{"formula": "diplatinum silicide (Pt2Si)", "sg": "P-62m", "xc": "HISS", "density of states N(E) averaged over approximately EF ± 0.4 eV [states/eV per atom]": 0.148}
{"formula": "La3MgBa3Se8", "sg": "R-3m", "case": "neutral missing Se atom (v(Se)) (5-fold site), 30-atom cell, chemical potentials of the pure elements", "xc": "r2SCAN", "E_f [eV]": 4.95}
{"formula": "W9VNbTa", "sg": "Imm2", "xc": "PBEsol", "formation energy per atom [eV atom⁻¹]": -0.08}
{"formula": "ZnCu2AuY4", "sg": "R-3m", "case": "Cd incorporated on the Au sublattice (Cd(Au)), 1-in-4 replacement", "xc": "HSE06", "remark": "doubtful: it includes the strain energy of another functional's geometry", "substitution energy [eV]": 1.22}
{"formula": "NbFeGe2", "sg": "P4/nmm", "xc": "PBEsol", "density of states N(E) averaged over approximately EF ± 0.4 eV [states/eV per atom]": 0.629, "DOS spin polarization near EF [%]": -28.97, "highest spin magnetic moment among all atomic sites [Bohr magnetons]": 2.476}
{"formula": "Ga2Al3N5", "sg": "I4/mmm", "case": "(110) surface, 8.2 Å film", "xc": "r²SCAN+rVV10", "EA [eV]": 2.60}
{"formula": "AuSrSi", "sg": "P-6m2", "case": "Li incorporated on the Au sublattice (Li(Au)), 1-in-8 replacement", "xc": "LDA", "density of states N(E) averaged over approximately EF ± 0.4 eV [states/eV per atom]": 0.575}
{"formula": "CuMo3", "sg": "Pm-3n", "xc": "GAM", "computed band-gap energy [eV]": 0.00}
{"formula": "Ga2Zn4Ba3", "sg": "C2/m", "case": "Ge incorporated on the Ga sublattice (Ge(Ga)), x_Ge = 25%", "xc": "r²SCAN+D3(BJ)+SOC", "density of states N(E) averaged over approximately EF ± 0.4 eV [states/eV per atom]": 0.734}
{"formula": "Hf3Zn2", "sg": "P4/mmm", "case": "(101) surface, 9.5 Å film", "xc": "vdW-DF2", "work function [eV]": 4.32}
{"formula": "Al3NiPtCoZr3", "sg": "P3", "case": "neutral Zr-on-Al antisite defect (Zr(Al)), simulation box of 27 atoms", "xc": "r2SCAN", "density of states N(E) averaged over approximately EF ± 0.4 eV [states/eV per atom]": 0.520}
{"formula": "CoZrGe", "sg": "P4/nmm", "xc": "PBEsol", "atomic volume [Å^3/atom]": 15.3}